Computed values

At the DFT (r2SCAN) level, InSc2N3 (space group P-3m1, trigonal) (at the lattice parameters of Sc2GaN3) shows a harmonic mean of the directional hole effective masses of 0.396 m_0. According to DFT (r2SCAN), AlN (space group P63/mmc, hexagonal) has a harmonic mean of the directional hole effective masses of 2.001 m_0. At the DFT (PBEsol) level, SnAl2SrO6 (space group R32, rhombohedral) (remark: doubtful) shows a harmonic mean of the directional hole effective masses of 2.255 m_0. At the mBJ level, Al4P3As (space group P-4m2, tetragonal) shows a harmonic mean of the directional hole effective masses of 0.420 m_0. At the DFT (r2SCAN) level, K2PbO3 (space group Cmcm) (remark: doubtful) shows a harmonic mean of the directional hole effective masses of 2.380 m_0. At the DFT (PBE) level, NbCu3Se3S (space group R3m, rhombohedral) (biaxially strained by +2% in the (11-20) plane, cell otherwise fixed) shows a harmonic mean of the directional hole effective masses of 0.684 m_0, a strain energy of 4.246 meV/atom and a mean in-plane normal stress in the tension-positive convention of 1.552 GPa. At the PW91 level, Al3Ga2As5 (space group I-4m2, tetragonal) (under 6 GPa pressure) shows a harmonic mean of the directional hole effective masses of 0.206 m_0. According to DFT (PBE), HfSi2O6 (space group C2) (+1.6% biaxial strain in the (001) plane, other dimensions held) (remark: doubtful) has a harmonic mean of the directional hole effective masses of 2.691 m_0.